Simulation summary

compound; symmetry; theory; lowest optical phonon at Γ (negative if imaginary) by PBEsol [cm⁻¹]; highest phonon at Γ without the LO shift by PBEsol [cm⁻¹]; lowest phonon among the waves that double the cell (negative if imaginary) by PBEsol [cm⁻¹]; most imaginary phonon (negative, or 0 if there is none) by PBEsol [cm⁻¹]; top of the phonon spectrum by PBEsol [cm⁻¹]
hexagonal B2CaPt8Sr; #191; PBEsol, harmonic; 18; 614; -32; -32; 614